calcium metal (space group Im$\bar{3}$m, cubic), r2SCAN-relaxed structure / HSE06 + Boltzmann transport with a constant mean free path (remark: the same calculation in r2SCAN missed its lab check; the lattice has imaginary phonons at 295 K in one or more functionals) / apparent carrier density 1/(e·abs(⟨R$_H$⟩)) at 295 K 4.60 ×10²² cm⁻³ / carrier Hall mobility normalised to a mean free path of 1 nm at 295 K 1.30 cm² V⁻¹ s⁻¹